DFT results

Heusler LiAg2Sn [Fm-3m], In substituting for Sn, 1 in 8
functional: PBEsol
substitution energy: 0.02 eV

CrMo3C2N2 [P-3m1], S substituting for N, 1 in 8
functional: r2SCAN
remark: doubtful
substitution energy: 1.74 eV

N3TiZr2 [P-3m1, trigonal], tantalum substitutional on zirconium (Ta_Zr), 1 out of 8
functional: r²SCAN+D3(BJ)+SOC
remark: doubtful: it includes the strain energy of another functional's geometry
substitution energy: 1.74 eV

Ge3Si [P-4m2, tetragonal], gallium substitutional on germanium (Ga_Ge) (next to 4 Ge), 1 out of 24
functional: PBEsol
remark: doubtful: it includes the strain energy of another functional's geometry
substitution energy: 0.07 eV

CGe2Sn3 [P3m1, trigonal], antimony substitutional on tin (Sb_Sn) (next to 4 Ge), 1 out of 12
functional: MACE-MPA-0 (machine-learned potential)
substitution energy: 0.37 eV

Mo2S3Se [P-1], Fe substituting for Mo (next to 4 S and 2 Se), 1 in 8
functional: MS2
remark: doubtful: it includes the strain energy of another functional's geometry
substitution energy: 2.81 eV

WMoN2 [P63/mmc], Cl substituting for N, 1 in 16
functional: PBEsol
remark: doubtful: it includes the strain energy of another functional's geometry
substitution energy: 5.23 eV

Si7Ge6Sn [Cm], B substituting for Si (site 6 of 7), 1 in 21
functional: PET-OMat-S (machine-learned potential)
substitution energy: 0.86 eV

CaLiP [P31m, trigonal], indium substitutional on lithium (In_Li), 1 out of 9
functional: r2SCAN
substitution energy: 2.38 eV

OZr3 [P6322, hexagonal], sulfur substitutional on oxygen (S_O), 1 out of 6
functional: PBEsol
substitution energy: 3.04 eV

AlInN2 [P3m1, trigonal], mercury substitutional on aluminum (Hg_Al) (site 1 of 3), 1 out of 9
functional: PET-OMat-S+D3(BJ) (machine-learned potential)
substitution energy: 5.23 eV

delafossite PdCoO2 [R-3m], Cl substituting for O, 1 in 14
functional: PBE
substitution energy: 2.95 eV

AlP [Imm2, orthorhombic], tellurium substitutional on phosphorus (Te_P), biaxial ε∥ = +0.8% on (110), doping level 1/16
functional: r2SCAN
remark: doubtful: it includes the strain energy of another functional's geometry
substitution energy: 1.59 eV

Mg3O5Zn2 [R-3m, rhombohedral], copper substitutional on magnesium (Cu_Mg) (site 2 of 2), 1 out of 12
functional: PBE
substitution energy: 4.89 eV

SnGe2O6 [C2/c], Ga substituting for Sn, 1 in 4
functional: PBEsol
substitution energy: 1.69 eV

Mo4Se5Te3 [P3m1, trigonal], bismuth substitutional on tellurium (Bi_Te) (site 2 of 3), 1 out of 9
functional: PBE+D3(BJ)
substitution energy: 1.12 eV

Ga2InN3 [P3m1, trigonal], cadmium substitutional on indium (Cd_In) (site 2 of 2), 1 out of 6
functional: LDA
remark: doubtful: it includes the strain energy of another functional's geometry
substitution energy: 1.95 eV

HfN3TiZr [P3m1, trigonal], tin substitutional on titanium (Sn_Ti), biaxial ε∥ = +3% on (0001), doping level 1/4
functional: SevenNet-l3i5 (machine-learned potential)
substitution energy: 5.47 eV

Al4N6ScY [Cm, monoclinic], carbon substitutional on nitrogen (C_N) (next to 3 Al and 1 Sc), 1 out of 18
functional: PBE
substitution energy: 4.25 eV

C2HfTi [P4/mmm, tetragonal], boron substitutional on carbon (B_C) (next to 2 Hf and 4 Ti), 1 out of 16
functional: SevenNet-0 (machine-learned potential)
substitution energy: 0.95 eV

CuAu-type As2GaIn, germanium substitutional on arsenic (Ge_As), 1 out of 16
functional: PBE
remark: doubtful: it includes the strain energy of another functional's geometry
substitution energy: 1.11 eV

Pb3S4SeSn2 [Cm, monoclinic], gallium substitutional on tin (Ga_Sn) (next to 3 S and 3 Se), 1 out of 6
functional: PET-MAD-S 1.6 (machine-learned potential)
substitution energy: 0.19 eV

NaCl-type CHf, yttrium substitutional on hafnium (Y_Hf), 1 out of 16
functional: LDA
substitution energy: 2.14 eV

O6SnSr2Ti [I4/m, tetragonal], antimony substitutional on tin (Sb_Sn), 1 out of 4
functional: RPBE
remark: doubtful: it includes the strain energy of another functional's geometry
substitution energy: 1.70 eV